crystal  symmetry  theory  DOS at the Fermi level [per eV per atom]
ScRuGe2  No. 55  r2SCAN meta-GGA  0.43
Zn4InAs3  No. 166  r2SCAN meta-GGA  0.11
Ba4Rh2In3  No. 12  r2SCAN meta-GGA  0.58
LaAuGa2Al  Imm2  r2SCAN meta-GGA  0.24
Ca3Pa2ZrN6  C2/m  r2SCAN meta-GGA  0.49
Sr3Pt2Ge4  No. 12  r2SCAN meta-GGA  0.39
Mg3Pt12Si  No. 123  r2SCAN meta-GGA  0.78
manganese(II) phosphide (Mn3P2)  No. 62  r2SCAN meta-GGA  0.38
TaW8Mo3  No. 12  r2SCAN meta-GGA  0.34
Ti11CuP8  No. 55  r2SCAN meta-GGA  0.62
Hf5Zn4Al  No. 123  r2SCAN meta-GGA  0.36
MnFe2Co  I4/mmm  r2SCAN meta-GGA  0.53
CoRuGaAl  No. 216  r2SCAN meta-GGA  0.27
K4P3  No. 63  r2SCAN+rVV10  0.29
L21 GdCu2In  -  r2SCAN meta-GGA  0.35
Mg3Si2  C2/c  r2SCAN meta-GGA  0.22
Ba2Sr2Ga3  No. 12  r2SCAN meta-GGA  0.59
Ti4RhC2Se  No. 187  r2SCAN meta-GGA  0.30
HfTi2Ni4As4  No. 6  r2SCAN meta-GGA  0.21
MgAg2  No. 63  r2SCAN meta-GGA  0.30
Ti2RhPt5  Pbam  r2SCAN meta-GGA  0.45
Zr2Ni3CuAl2  No. 156  r2SCAN meta-GGA  0.36
Ti2Ni21B6  No. 225  r2SCAN meta-GGA  0.68
tantalum nickel sulfide (Ta2NiS5)  No. 63  r2SCAN+rVV10  0.10
Sc4PdIn12  No. 229  r2SCAN meta-GGA  0.31
Fe3NiIr4  No. 139  r2SCAN meta-GGA  0.54
La2RuAuN  No. 123  r2SCAN meta-GGA  0.40
La2NiCu3Ge4  No. 115  r2SCAN meta-GGA  0.45
BaPdZrTe3  No. 11  r2SCAN+rVV10  0.12
Pt2AsTe  No. 187  r2SCAN meta-GGA  0.61
Nb2Co2Ir  P4/mbm  r2SCAN meta-GGA  0.42
Bi2Sn4Se7  No. 12  r2SCAN+rVV10  0.059